Simulation summary

1. atomic titanium adsorbed on suspended monolayer 2H-WSe2 subjected to 4% equibiaxial tension: HSE06 (remark: the same atoms are lower as another defect; a carrier spreads over the cell; such sites, shapes and spins missed their lab check) distance from the Ti atom to its nearest neighbour, Se (charge 0) 2.57 Å, height of the Ti atom above the sheet's outer atomic plane (charge 0) 1.49 Å, Bader charge of the Ti atom (charge 0) 1.07 e